Simulation summary

Formula & Space group & Theory & Remark & Calculated bandgap energy [eV] \\
\hline
LaPrBr$_5$ (lanthanum praseodymium bromide) & P2$_1$/m & HSE06 & 4f levels left out & 0.95 \\
Ba$_6$Bi$_2$PSb & P2$_1$/c & HSE06 & - & 1.14 \\
PdRu$_2$O$_6$ (palladium ruthenium oxide) & P321 & HSE06 & - & 0.71 \\
Ba3PaO6 & R-3 & r²SCAN & - & 0.00 \\
Li$_7$Cu$_2$N$_3$ (lithium copper nitride) & R-3m & HSE06 & - & 1.08 \\
Hf-Ti-Fe compound Hf$_2$TiFe$_3$ & P4/mmm & r²SCAN & - & 0.00 \\
BaPtWO$_6$ (barium platinum tungsten oxide) & P312 & HSE06 & - & 3.28 \\
CoS & P4/m & HSE06 & - & 2.54 \\